Calculations on the (210) surface of NOF3 (Pa-3) with r2SCAN+rVV10 yield an IP of 10.04 eV.

With r²SCAN, we obtain for monoclinic calcium gallate (111̄) a surface energy per unit area of 1.01 J m⁻².

With a hydrogen-like model (on r2SCAN's band mass), we obtain for Ca_Y in B1 yttrium nitride (remark: a hydrogen-like estimate) an acceptor transition level of the defect above the valence band maximum (HSE06) of 0.00 eV and a HSE06 depth of the defect's deepest level from the nearer band edge of 0.00 eV.

Calculations on ThTeSe₂ (Pm) with HSE yield a HSE06 Fermi surface complexity factor for electrons of 17.0, a smallest principal electron effective mass (HSE06) of 0.09 m0, a HSE06 electron effective mass along the heaviest direction of 31.05 m0, a HSE06 minimum direct CB1–CB2 splitting near the CBM of 0.26 eV, an assured electron complexity factor (HSE06) of 13.9 and an assured conduction-band density of states effective mass at the HSE06 level of 1.52 m0.

Calculations on ReWTa₂ (P4/nmm) with G₀W₀@r2SCAN yield an inelastic mean free path of electrons at 5 eV from one-shot GW of 1.3 nm, a G0W0 quasiparticle lifetime of holes 2 eV below the Fermi level of 13.3 fs and a hole λ_inel (2 eV, G₀W₀) of 5.1 nm.

With r²SCAN, we obtain for ordered Cu₂Se₂.₅S₀.₅ (Pmmn) a superconducting gap variation over the Fermi surface (r2SCAN) of 34 %, a clean-limit coherence length (r2SCAN) of 88 nm, a λ_L (clean limit, r2SCAN) of 84 nm, a twice the first moment of the Eliashberg function α²F(ω) of 136 meV² and a logarithmic average phonon frequency ω_log in r2SCAN of 10.0 meV.

With r²SCAN, we obtain for GaMnFe₂ (331) (Fm3̄m) a surface energy per unit area of 1.44 J m⁻².

Calculations on ordered Ge₀.₅Si₀.₅O₂ (P2/c) (temperature: 300, bands: hse06, carriers: electrons, doping: 19) with derived from HSE06 and from r2SCAN's bands fitted to HSE06's (with spin-orbit coupling) yield a calculated electronic band gap E_g with SOC included of 5.47 eV.

Calculations on IrScS₃ (010) (Pnma) with r²SCAN (remark: perhaps lowered by a distortion) yield a surface energy per unit area of 0.80 J m⁻².

With r²SCAN, we obtain for Ti4GeB4N (P63/mmc) a room-temperature resistivity of 56.7 μΩ·cm.

With GGA-PBEsol, we obtain for InNb₆Sb (210) (Pm3̄) a WF of 4.11 eV.

With r²SCAN, we obtain for Zn₂Pr₃Ca (P4/mmm) (remark: 4f moments left out) a site magnetic moment (max.) of 0.22 μB, a saturation magnetic polarisation J_s of 0.00 T, a magnitude of the spin polarization at the Fermi level of 0.00 % and an E(lowest non-FM order) − E(FM) of -12 meV per magnetic atom.

Calculations on ullmannite-type IrBiSe with r²SCAN yield a volumetric mass density of 12.49 g/cc, an energy above the convex hull of competing phases of -73 meV per atom and a cohesive energy per atom of 4.30 eV atom⁻¹. When it is measured, the density is 12.82 g/cm³ (pyrite type, 298 K, ordered, X-ray density).

With r2SCAN+rVV10, we obtain for MoInS₂ (R3̄m) a net spin moment of 0.00 μB/atom.

With r2SCAN+U, we obtain for AlMnBaF₇ (C2/c) a bulk modulus K of 74 GPa.

With r2SCAN+rVV10, we obtain for Mg₃P₁₆Te₃ (Pmn2₁) an average volume per atom of 24.4 Å^3/atom.